Computed values

B3 aluminium arsenide, nickel at an interstitial site, electrically neutral | r2SCAN + T-matrix and Boltzmann transport (remark: this method missed its lab check) | threshold defect concentration (lowering the lattice thermal conductivity at 300 K by 10%): 3.2e+18 cm⁻³ | threshold defect concentration (lowering the lattice thermal conductivity at 300 K by 50%): 4.5e+19 cm⁻³
o-Hf₀.₅Zr₀.₅O₂(100) on a-Al₂O₃, Al atom (bonded to 4 O at 1.76 to 1.83 Å; 3.3 Å from the defect's centre; 3.8 Å into the amorphous Al2O3 from the interface) at interstitial H (charge +1; 1.5 Å into the amorphous Al2O3 from the interface) in a stack | DFT-HSE06 (remark: one small model of the interface; the alloy is an ordered stand-in) | intrinsic-atomic-orbital (IAO) charge of Al (ground state): 1.31 e
amorphous SiO2 with 4.1 OH per nm², tricarbonyl(cycloheptatriene)molybdenum adsorbed on a full inhibitor layer of butylphosphonic acid (bound by BuPO3H2 + OH* → PC4H10O3* + H2O; 3.4 per nm²), less one molecule per cell,, 1.45 nm² cell | transition-state theory on rev-vdW-DF2//r2SCAN+rVV10 (remark: not checked against measurements; one patch of a glass that a learned potential made; the slab has a lower form; with estimated vibrations) | log10 of the rate constant of molecular desorption in s⁻¹ (150 °C): 12.4
Zn₇Mo [Fm3̄m, No. 225], at the r2SCAN equilibrium geometry | DFT-PBEsol | mean Fermi velocity: 5.70 ×10⁵ m/s